C2/m Ta<sub>2</sub>Te<sub>3</sub>(20-1) contact on P-3m1 Pr<sub>2</sub>O<sub>2</sub>Se(0001)
functional: r2SCAN+rVV10 with HSE06 band edges
remark: this method failed a lab check: a barrier's change between two metals on one substrate; 4f levels left out
electron barrier: 2.78 eV
hole barrier: 0.22 eV

C2/c Y2SiO5(11-1) on R-3c Al2O3(0001)
functional: r2SCAN+rVV10
work of separation: 1.94 J/m²
shortest distance across: 1.72 Å
interface dipole: -0.63 eV

P6<sub>3</sub>/mmc Ti<sub>2</sub>AlN(0001) on top of P6<sub>3</sub>/mcm Ti<sub>5</sub>Si<sub>3</sub>(10-10)
functional: r2SCAN+rVV10
work of separation: 4.60 J/m²
shortest distance across: 2.52 Å
contact potential: 0.20 eV

interface of AlSb<sub>0.625</sub>P<sub>0.375</sub> with InP (substrate: InP(001))
functional: HSE06+SOC
electron barrier from the first layer into the second: -0.485 eV
hole barrier from the first layer into the second: 0.486 eV
calculated first layer's gap: 1.383 eV
calculated second layer's gap: 1.384 eV

Fm-3m K<sub>2</sub>Se(111) on top of I4/mmm Ca<sub>4</sub>As<sub>2</sub>O(001)
functional: r2SCAN+rVV10
work of separation: 0.45 J/m²
shortest distance across: 3.15 Å
interface dipole: -1.83 eV

I4/mcm Ta<sub>2</sub>Si(101) on top of P2<sub>1</sub>/c TaON(111)
functional: r2SCAN+rVV10
shortest distance across: 1.91 Å
interface dipole: -0.50 eV

F-43m AlSb(110)/I-42d AgAlTe<sub>2</sub>(110) interface
functional: r2SCAN+rVV10 with HSE06 band edges
remark: not checked against measurements
valence offset (film less substrate): 0.49 eV
conduction offset (film less substrate): 0.08 eV

Au3Pt on amorphous Al2O3
functional: r2SCAN with HSE06 band edges
remark: a learned potential made the glass; doubtful
hole barrier: 3.172 eV

Nb<sub>2</sub>Se/Si(100)
functional: r2SCAN with HSE06 band edges
remark: this method failed its lab check
electron barrier: 0.51 eV
hole barrier: 0.61 eV

RuAl(110) bonded to corundum-structured Al<sub>2</sub>O<sub>3</sub>(11−20)
functional: r2SCAN+rVV10
spacing: 1.70 Å

interface of Mg<sub>0.9375</sub>Hg<sub>0.0625</sub>S with Mg<sub>0.875</sub>Cd<sub>0.125</sub>S (substrate: Zn<sub>0.5625</sub>Cd<sub>0.4375</sub>S(001))
functional: HSE06+SOC
electron barrier from the first layer into the second: 0.194 eV
hole barrier from the first layer into the second: 0.073 eV
calculated first layer's gap: 3.779 eV
calculated second layer's gap: 4.046 eV

PtTe2 on PtSeS
functional: HSE06 with r2SCAN's spin-orbit shift
remark: unreliable, as it has next to no gap
calculated lower sheet's gap: 2.111 eV
calculated upper sheet's gap: 0.646 eV